First-principles data

| Formula | Symmetry | Case | Theory | Remark | Result |
|---|---|---|---|---|---|
| CsBrF₂ | R3̄m | - | SCAN | doubtful: it relaxed to a cell whose proportions differ from the given one's by over 8% | me* 1.30 mₑ |
| IrGa₄Al | I4/mcm | (001) biaxial strain, ε = -3.6% | DFT-r2SCAN | - | relative change in the (001) interplanar spacing 2.916 % |
| Ni7Ag4 | C2/m | on the lattice of Pt7Ag4 | DFT-PBEsol | - | mean density of states in a window of roughly ±0.4 eV centred on EF 1.407 states/eV per atom; spin polarisation near the Fermi level -57.83 %; largest single-site spin moment (m_max) 0.623 μ_B |
| Ga₈Bi₄As₃Sb | P3m1 | - | DFT-HSE06 | doubtful: it includes the strain energy of another functional's geometry | heat of formation -0.2 eV per atom |
| Ti₂ZrSe₅Te | P3m1 | (0001) biaxial strain, ε = -3% | DFT-r2SCAN | - | mean density of states in a window of roughly ±0.2 eV centred on EF 0.252 states/eV per atom |
| TaS₂ | P4₂/mnm | - | TASK | - | mean density of states in a window of roughly ±0.2 eV centred on EF 0.432 states/eV per atom |
| Au₃Ag₄Co₂In₃ | P3m1 | - | DFT-HSE06 | - | heat of formation 0.1 eV per atom |
| RhZn₁₃ | C2/m | - | DFT-HSE06 | - | theoretical E_gap 0.0 eV |
| Ge₄Si₇C | P3m1 | - | GFN1-xTB (tight binding) | - | V/N 21 Å^3/atom |
| BiAlPAs | Pmm2 | - | DFT-PBEsol | - | heat of formation 0.0 eV per atom |
| Zr₅TaSi₄ | P4/m | (001) biaxial strain, ε = -1.2% | PET-OMAD-S (machine-learned potential) | - | V/N 18 Å^3/atom |
| SnH2F2 | C2/c | - | HSE06+D3 | doubtful: it relaxed to a cell whose proportions differ from the given one's by over 8% | theoretical direct band gap 7.316 eV; hole effective mass (harmonic mean over directions) 2.094 mₑ |
| Ru₃CuZn₄ | Cmcm | - | PBEsol+DMFT | - | largest paramagnetic-state d-shell local moment at long times 0.400 μ_B; largest instantaneous d-electron local moment 1.478 μ_B; mass enhancement factor 1.380 |
| Sr₂CaPBi | P4/mmm | - | DFT-HSE06 | - | heat of formation -1.0 eV per atom |
| Sr₂AgO₂I | R3̄m | - | DFT-PBEsol | - | G_Hill 18.34 GPa; Hill Young's modulus EH 48.99 GPa; elastic tensor component C11 80.57 GPa; elastic tensor component C12 39.84 GPa; elastic tensor component C13 30.92 GPa |
| CeCuO₃ | R3̄c | - | DFT-r2SCAN | - | V/N 11 Å^3/atom |